Q: What does r2SCAN meta-GGA give for GaAl3N2As2 [Pm]?
A: The density of states within about 0.4 eV of the Fermi level is 0.031 states/eV per atom.

Q: What does r2SCAN+D3(BJ)-ATM give for the (100) surface of Zn2AlNO2 [Cmc21] (9.5 Å film)?
A: The surface energy is 1.12 J/m2.

Task: estimate the r2SCAN meta-GGA result for CrAl2 [I41/amd].
Answer: energy of formation -0.12 eV/atom

Q: What does HSE06 hybrid DFT give for a neutral arsenic-on-indium antisite (site 4 of 7) in In7PAs4Sb2 [P1] (simulation box of 28 atoms)?
A: The calculated gap between filled and empty levels is 0.146 eV.

Task: estimate the GGA-PBEsol result for a (11-20) thin film of BaSrCu2Si2 (~8 Å thick, outermost Ba replaced by Cs).
Answer: calculated band gap 0.00 eV

Task: estimate the PBE0 result for Na2TiF6 [P-31m].
Answer: onset of strong absorption (10 per μm) 8.065 eV, reflectance at 589 nm 3.296 %, refractive index at 589 nm 1.444, extinction coefficient at 589 nm 0.000, refractive index at 193 nm 1.601 and extinction coefficient at 193 nm 0.000
In the lab, Na2TiF6 (hexagonal, P321) shows a refractive index of 1.419 (at 589 nm, in the basal plane).

Task: estimate the GGA-PBEsol result for the (010) facet of strontium metatantalate [C2/m] (d_slab = 7.7 Å).
Answer: ionization energy 6.44 eV

Q: What does GAM give for a neutral Ta vacancy in BaCaTa2O6 [P4/mmm] (40-atom cell)?
A: The density of states within about 0.4 eV of the Fermi level is 0.147 states/eV per atom.

Q: What does r2SCAN-L give for Ba2Sr2RhAu [P-4m2] (remark: doubtful: it includes the strain energy of another functional's geometry)?
A: The energy of mixing from Sr4RhAu and Ba4RhAu in the P4/mmm structure is 8.211 meV/atom.

Task: estimate the PET-OMAD-S (machine-learned potential) result for MgSc2Pt2 [P4/mbm].
Answer: elastic constant C44 45.01 GPa, Poisson's ratio (Hill average) 0.355, longitudinal speed of sound in a polycrystal 4.153 km/s, transverse speed of sound in a polycrystal 1.970 km/s and elastic Debye temperature 249.1 K

Q: What does PET-OMAD-S (machine-learned potential) give for the (010) facet of ScNbP [Pnma] (d_slab = 7.1 Å)?
A: The surface energy is 2.09 J/m2.

Task: estimate the r2SCAN meta-GGA result for Ga substituting for Sn in Ag5InSn [P4/mmm] (1 in 4) (remark: doubtful).
Answer: substitution energy 0.07 eV